First-principles data

According to PBE+D3(BJ), a neutral selenium antisite on the tellurium site (Se_{Te}) (site 2 of 2) in Mo4SSe5Te2 [No. 6] (24-atom cell) has an average outward relaxation of the first-neighbor shell around the defect of -0.030 Å and a greatest distance moved by any host atom of 0.031 Å.
According to DFT-LDA, the (001) surface of MgHf2O5 [Cmcm] (10.4 Å film) has a CBM depth below vacuum of 1.8 eV.